Calculated properties

1. AlCuBPN₄ (space group #82): r2SCAN+rVV10 formation energy per atom -0.8 eV atom⁻¹